Within DFT-PBE, LiSbSe<sub>2</sub> (Pmmm) is found to have an energy relative to the I41/amd ordering of 48.73 meV/atom.